First-principles data

YMoO3 (No. 62)
functional: r²SCAN+U and HSE06
ε_inf: 5.25
ionic dielectric constant: 13.5
refractive index n: 2.29
linear birefringence: 0.118
reflectance in the transparent region below the gap: 0.154
electronic polarizability: 8.66 Å³ per formula unit